At the r2SCAN on HSE06 geometries level, La_Hf in baddeleyite-type hafnium dioxide (charge +1, spin 1, about C1 symmetry, nucleus: Hf with 7 O at 2.00 to 2.31 Å, 2.11 Å from the atom with the most spin) (remark: a lower, rearranged state exists) shows a spin density integrated over the atom's Voronoi cell of -0.012 electrons. At the r²SCAN level, an O atom (bonded to 1 In and 3 Zn; 3.46 Å from the defect) at interstitial H (charge +1; as a hydroxyl; nearest metals Zn at 2.5 Å, In at 2.7 Å, In at 2.7 Å, In at 2.7 Å and Zn at 2.9 Å) in a-In–Ga–Zn–O with cation ratio In:Ga:Zn = 2:1:3 (remark: not checked against measurements; a learned potential made the glass; includes a lasting rearrangement of the glass; without the cell's charged background, about 0.2 eV higher per unit of positive charge; with the core hole its sign may differ) shows an O 1s binding energy shift in the initial-state approximation, relative to the O mean in the pristine film of -0.31 eV and an O 1s binding energy shift in the initial-state approximation, relative to the same atom without the defect of 0.15 eV. According to r2SCAN+rVV10, fluorine adatom on chlorine-terminated silicon (100)-(2×1) with one chlorine atom on each dimer atom (coverage 0.85 per nm²) (remark: a bond of the surface opens) has a shortest F(adsorbate)-Si(surface) bond length of 1.61 Å. At the r2SCAN+rVV10 level, the band of the antisymmetric Hf-N stretch of N bonded to two C and Hf (mixed with the rock of CH3 bonded to N; one mode per cell) at the reacting site after the step N-H* + Hf(NMe2)4 → N-Hf(NMe2)3* + HNMe2 on AlN(10-10) fully covered with Al–NH2 and N–H groups (one adsorbate per top-layer Al or N) (0.9 nm² cell) (remark: not checked against measurements; noisy force constants; the product may have lower forms; less sure, as it couples to atoms that were held) shows an infrared band strength per cell for out-of-plane polarisation of 1.5 km/mol. According to optB88-vdW//r2SCAN+rVV10, the reaction N-H* + HfCp2Cl2 → N-Hf(C5H5)2Cl* + HCl (HfCp2Cl2 = dichlorobis(cyclopentadienyl)hafnium) at a full inhibitor layer of acetylacetone (enol) (bound by Hacac + NH2* → C5H7O2* + NH3; 3.4 per nm²), less one molecule per cell, on a-Si3N4 with 4.3 NH2/nm² and 4.3 NH/nm² (1.16 nm² cell) (remark: not checked against measurements; from a constrained structure, not a true saddle; its edge-sharing tetrahedra may be unusually reactive; one patch of a glass that a learned potential made; the products lie above the transition state; the slab has a lower form) has an apparent barrier (transition state vs. separated reactants) of 1.54 eV and a transition-state energy difference between the inhibited and uninhibited surfaces (inhibited − uninhibited, each at its best site) of 1.67 eV. According to LAK on r2SCAN geometries, an O atom (bonded to 2 In and 1 Ga; 2.69 Å from the defect) at an O vacancy holding two H (charge 0; as two H on metals; the missing O was bonded to 3 In; nearest metals In at 1.9 Å, In at 2.2 Å, In at 2.3 Å, Zn at 2.9 Å and Zn at 3.2 Å) in a-In–Ga–Zn–O with cation ratio In:Ga:Zn = 4:2:3 (remark: such values missed their lab check; a learned potential made the glass) has a ¹⁷O C_Q of 4.66 MHz. According to HSE06 (partly with r2SCAN force constants) + T-matrix and Boltzmann transport, O_As in zincblende aluminium arsenide (F-43m, No. 216) (charge -1, O relaxed off the site, no free-carrier scattering, 1e20 defects/cm³) (remark: the same calculation in r2SCAN missed its lab check on dopants that give free carriers; the defect's scattering is probably a little low) has a lattice thermal conductivity κL at 300 K for a boundary mean free path of 20 nm of 6.25 W/m·K, a lattice thermal conductivity κL at 300 K for a boundary mean free path of 100 nm of 11.8 W/m·K and a lattice thermal conductivity κL at 300 K for a boundary mean free path of 1000 nm of 19.7 W/m·K. At the r2SCAN+rVV10 level, ZrCl4 on C-type (bixbyite) Y2O3(111) after fluorination to 3.1 bridging F per square nanometre (coverage 0.52 per nm², intact) (remark: partly dissociated, with a bond stretched by over 18%; at best metastable, as a reacted form is lower in r2SCAN+rVV10) shows an adsorbate net charge from Bader analysis of -0.36 e and a vacuum level shift ΔE_vac due to adsorption of 1.10 eV. According to HISS, H_i near the SiO2/4H-SiC interface, polar (0001) and (000-1) faces (0.6 Å into the amorphous SiO2 from interface 1, the Si face, (0001), of 4H-SiC against SiO2, bonded to 1 Si at charge +1, bonded to 1 Si at charge -1, Fermi level at the VBM of 4H-SiC, against H2 molecules) (remark: one site in one model; not checked against measurements) has a formation energy of the +1 charge state of -1.86 eV, a formation energy of the 0 charge state of -0.22 eV and a formation energy of the -1 charge state of 2.55 eV. At the RPBE level, Cr diffusion along the Σ5(310)[001] STGB in fcc Au (remark: the same calculation in r2SCAN missed its lab check; may depend on the cell's width; metastable, as the host can rebuild around the defect) shows a ΔE for moving the solute from its most stable bulk Au site to the segregation site (negative = downhill) of -0.01 eV. According to HSE06 on r2SCAN geometries, an O atom (bonded to 3 In and 1 Zn at 2.13 to 2.22 Å) in a-In–Ga–Zn–O with cation ratio In:Ga:Zn = 3:1:2 (defect-free, quenched sample 7) (remark: such values missed their lab check; a learned potential made the glass) has a ¹⁷O C_Q of 4.37 MHz. According to binary-encounter-Bethe (BEB) theory on Hartree-Fock orbitals with an ωB97M-V threshold, gaseous Si(O)HBr (name: bromohydridooxosilicon) (remark: not checked against measurements) has a maximum total ionisation cross section by electron impact of 8.32 Å² and an electron impact energy at maximum σ_ion of 72 eV.